{"formula": "InAl(OH)2F4", "sg": "Imma", "xc": "GW (G0W0@r2SCAN)", "computed bandgap energy [eV]": 8.40}
{"formula": "Mn2Ni2SiAs", "sg": "Pmc21", "xc": "r²SCAN", "computed bandgap energy [eV]": 0.00}
{"formula": "B₁₈CrHf₈", "sg": "R3̄m", "xc": "r²SCAN", "computed bandgap energy [eV]": 0.00}
{"formula": "Sr2CrRuO6", "sg": "P63mc", "xc": "r²SCAN", "computed bandgap energy [eV]": 0.73}
{"formula": "AlGaO₄Zn", "sg": "P3m1", "xc": "r²SCAN", "computed bandgap energy [eV]": 2.39}
{"formula": "Zn3AlCrN4", "sg": "R3m", "xc": "r²SCAN", "computed bandgap energy [eV]": 0.00}
{"formula": "K8SrCaW4ReO20(AsO4)", "sg": "P1", "xc": "HSE", "computed bandgap energy [eV]": 3.99}
{"formula": "In₂MoO₅", "sg": "P2₁/c", "xc": "r²SCAN", "computed bandgap energy [eV]": 0.00}
{"formula": "SrMnN2", "sg": "P-1", "xc": "r²SCAN", "computed bandgap energy [eV]": 0.46}
{"formula": "Ge₂Ru₂Sc", "sg": "I4/mmm", "xc": "r²SCAN", "computed bandgap energy [eV]": 0.00}
{"formula": "Be₄NiO₅", "sg": "Pmn2₁", "xc": "r2SCAN+U", "computed bandgap energy [eV]": 2.74}
{"formula": "CdLiNaSe₄Si", "sg": "Pc", "xc": "HSE06 with spin-orbit coupling", "computed bandgap energy [eV]": 3.21}
{"formula": "Fe₂Mg₈O₁₁", "sg": "C222", "xc": "r²SCAN", "computed bandgap energy [eV]": 1.37}
{"formula": "Al₂MgTe₄", "sg": "I4̄", "xc": "evGW0", "computed bandgap energy [eV]": 3.66}
{"formula": "magnesium selenide", "sg": "P4₂/mmc", "xc": "r²SCAN", "computed bandgap energy [eV]": 1.92, "measured": "MgSe (zincblende, F-43m): band gap 4.0 eV"}
{"formula": "O₅PtZn₃", "sg": "Pbam", "xc": "r²SCAN", "computed bandgap energy [eV]": 1.76}